{"formula": "monoclinic HfO2", "sg": "P21/c", "case": "Lu on Hf's site next to Nb on Hf's site, charge -1, spin 1/2, about C1 symmetry, nucleus: Nb with 7 O at 2.00 to 2.27 Å, part of the defect and with the most spin", "xc": "DD-PBE0 on HSE06 geometries", "remark": "not checked against measurements; the sign means little, as η is near 1", "⁹³Nb quadrupolar coupling constant (C_Q) [MHz]": -114}
{"formula": "m-zirconium(IV) oxide", "case": "C-H pair (C_{O}–Hᵢ), +3 charge state, on the oxygen site with 3 zirconium neighbors between 2.05 and 2.16 Å", "xc": "r²SCAN", "remark": "such values missed their lab check, which had only other elements", "defect-induced change in the 3d binding energy of one zirconium atom 2.3 Å from the center of the defect (initial-state model, relative to the perfect crystal) [eV]": 0.04, "defect-induced change in the 3d binding energy of one zirconium atom 2.7 Å from the center of the defect (initial-state model, relative to the perfect crystal) [eV]": 0.62, "defect-induced change in the 3d binding energy of one zirconium atom 2.9 Å from the center of the defect (initial-state model, relative to the perfect crystal) [eV]": 0.71, "defect-induced change in the 3d binding energy of one zirconium atom 3.0 Å from the center of the defect (initial-state model, relative to the perfect crystal) [eV]": 0.57, "defect-induced change in the 3d binding energy of one zirconium atom 3.3 Å from the center of the defect (initial-state model, relative to the perfect crystal) [eV]": 0.73, "defect-induced change in the 3d binding energy of one zirconium atom 3.4 Å from the center of the defect (initial-state model, relative to the perfect crystal) [eV]": 0.78}
{"formula": "Te-doped AlSb (F-43m, 5.4×10²⁰ cm⁻³, 3.12% of Sb sites substituted)", "case": "neutral dopants in a periodic supercell, lattice constants fixed at the undoped r2SCAN+rVV10 values, without SOC", "xc": "r²SCAN", "remark": "the same calculation in HSE06 missed its lab check; the sampled k-points may miss some valleys", "conductivity effective mass of the undoped host with an equal electron concentration in jellium [m₀]": 0.412, "bare free-carrier plasmon energy of the impurity-free host with the same number of added electrons in jellium [eV]": 1.34}
{"formula": "[Ce(C₂H₄NO₂)₂(OH)(H₂O)₃](aq)", "case": "dodecahedral, doublet, ligand bound by 2 amine N and 2 carboxyl O; ligand, in any protonation state: glycinate", "xc": "B3LYP-D4/C-PCM with no outer waters", "smallest bond length r(Ce–O) to a ligand carboxyl group [Å]": 2.451, "longest bond distance between Ce and a carboxyl O of the ligand [Å]": 2.485, "minimum Ce–N_amine distance [Å]": 2.670, "longest Ce–N(amine) distance of the ligand [Å]": 2.691, "bond distance between cerium and the hydroxyl oxygen [Å]": 2.321, "length of the shortest Ce–OH₂ bond [Å]": 2.628}
{"formula": "single O atom adsorbed on Hf(0001)", "xc": "r²SCAN+rVV10", "remark": "not checked against measurements; the slab's magnetism may be an artefact", "E_b of the adatom relative to the free atom (negative = bound) [eV]": -9.211}
{"formula": "clean Si0.5Ge0.5(001)-2×1", "case": "band of the scissor of BH2 bonded to Si (one mode per cell) at the reacting site after the step BH3(g) → BH2* + H* (at the two atoms of one dimer (bare Si and bare Si)), 2.5 nm² cell", "xc": "rev-vdW-DF2", "remark": "the product may have lower forms", "harmonic vibrational frequency [1/cm]": 1067}
{"formula": "anatase TiO2 (I41/amd) with F on 3.12% of the O sites (1.8×10²¹ cm⁻³)", "case": "periodic array of neutral dopants, at the undoped r2SCAN lattice, no spin-orbit coupling", "xc": "LAK on r²SCAN geometries", "remark": "not checked against measurements", "free-electron density normalized to the dopant density (n/N_dop)": 1}
{"formula": "hexagonal gallium mononitride", "case": "As-P pair (As_{N}–P_{N}), charge +1, C1 symmetry, local vibrational mode: the highest of 3, in a phonon gap", "xc": "r²SCAN", "remark": "its lab check passed, but had no case like this", "harmonic frequency [1/cm]": 476}